Simulation summary

Compound & Space group & System & Method & Remark & Result \\
\hline
cubic InP & F$\bar{4}$3m & V_In defect at the pure-edge Lomer dislocation with In core, Burgers vector 1/2⟨110⟩, line along ⟨110⟩, glide plane (001), core structure: 5/7 ring, one defect per 16.7 Å of line & r2SCAN meta-GGA & not checked against measurements; the crystal between the cell's cores is strongly sheared; a neighbour fills the vacancy at the core or in the bulk & (+3/+1) transition level above the bulk valence band maximum for the defect in bulk material 0.07 eV; (+1/-3) transition level above the bulk valence band maximum for the defect in bulk material 0.80 eV \\
hexagonal SiC & P6$_3$mc & F interstitial at the C-core 30° basal Shockley partial dislocation, 4H polytype, Burgers vector 1/3⟨1-100⟩, line along ⟨11-20⟩, glide plane (0001), core structure: glide set, with its core atoms paired along the line, one defect per 12.3 Å of line & r2SCAN meta-GGA & not checked against measurements & (0/-1) transition level above the bulk valence band maximum for the defect at the dislocation core 0.51 eV; (+1/-1) transition level above the bulk valence band maximum for the defect in bulk material 0.52 eV \\
GaP & F-43m & Mg on Ga's site at the Ga core of the Lomer edge dislocation, Burgers vector 1/2⟨110⟩, line along ⟨110⟩, glide plane (001), core structure: 5/7 ring, one defect per 15.4 Å of line & r2SCAN meta-GGA & not checked against measurements; includes the potential of a charged line, which depends on the cell; the crystal between the cell's cores is strongly sheared & (+1/-1) transition level above the bulk valence band maximum for the defect at the dislocation core 0.42 eV \\
cubic ZnS & F$\bar{4}$3m & S-on-Zn substitution in the S core of the 30° partial dislocation (Shockley type), Burgers vector 1/6⟨112⟩, line along ⟨110⟩, glide plane (111), core structure: glide set, unreconstructed, one defect per 15.2 Å of line & r2SCAN meta-GGA & not checked against measurements & (+2/0) transition level above the bulk valence band maximum for the defect at the dislocation core 1.04 eV; (0/-2) transition level above the bulk valence band maximum for the defect at the dislocation core 2.11 eV; (+1/0) transition level above the bulk valence band maximum for the defect in bulk material 0.29 eV; (0/-1) transition level above the bulk valence band maximum for the defect in bulk material 1.50 eV; (-1/-2) transition level above the bulk valence band maximum for the defect in bulk material 1.82 eV \\